Computed values

Task: estimate the DFT-PBEsol result for B1 MgO with 4 substitutional Be on the Mg sublattice per 16-formula-unit supercell (single SQS, (001) film under +1% biaxial strain, space group P1, pseudocubic axes a ≤ b) (remark: the same calculation in r2SCAN+rVV10 missed its lab check; r2SCAN+rVV10 missed a lab check of how strain shifts anatase's soft mode).
Answer: soft phonon frequency for polarization along a 375 cm-1, soft-mode frequency along the b axis 259 cm-1, frequency of the c-polarised soft phonon 428 cm-1, soft-mode dielectric strength normalised to the sum over all polar phonons (E ∥ a) 0.15, fractional soft-mode contribution to ε_ion along b 0.07 and soft-mode fraction of the ionic dielectric constant along c 0.07